Computed values

Sb on the Se site (Sb_Se) (site 4 of 4) in Cd₃SSe₂ (P3m1, No. 156) (25% Sb) was studied in DFT-r2SCAN, where its lattice constant a equals 4.256 Å, its lattice constant c equals 21.73 Å, its mean distance from the doped site to its 4 nearest neighbours equals 2.825 Å and its change in volume per atom equals 2.397 %. In substituting for Bi in BaPd4Bi2 (P42/mnm) (1 in 8) was studied in DFT-r2SCAN, where its lattice constant a equals 8.576 Å, its lattice constant c equals 4.222 Å, its mean distance from the doped site to its 6 nearest neighbours equals 2.738 Å and its change in volume per atom equals -1.014 %. Within DFT-r2SCAN, Ru7Ir3 (P-6m2) is found to have a lattice constant a of 2.713 Å and a lattice constant c of 21.53 Å. Hf4Ir3Cu (I4/mmm) was studied in DFT-r2SCAN, where its lattice constant a equals 4.641 Å and its lattice constant c equals 12.94 Å. Within DFT-r2SCAN, GaCu₂LaGe (P4/nmm, No. 129) is found to have a lattice constant a of 4.217 Å, a lattice constant c of 10.18 Å, a density of 7.495 g/cm³, a mean distance to the nearest neighbour of 2.609 Å and a shortest distance between two atoms of 2.434 Å. Within DFT-r2SCAN, Au on the Si site (Au_Si) in SiC₂N₄ (Pn-3m, No. 224) (1 in 8) is found to have a lattice constant a of 6.736 Å, a mean distance from the doped site to its 4 nearest neighbours of 2.052 Å and a change in volume per atom of 4.333 %. ordered Hf₀.₂₅Zr₀.₅Ti₀.₂₅S₂ (P-3m1, No. 164) was studied in r2SCAN+D3(BJ), where its lattice constant a equals 3.601 Å and its lattice constant c equals 23.23 Å. Within DFT-r2SCAN, MoSi2-type AlAu₂ (I4/mmm, No. 139) is found to have a lattice constant a of 3.336 Å and a lattice constant c of 8.829 Å.